Calculated properties

Task: estimate the HSE06 result for W3MoC4 (Amm2).
Answer: D(E) averaged from about 0.2 eV below to about 0.2 eV above E_F 0.114 states/eV per atom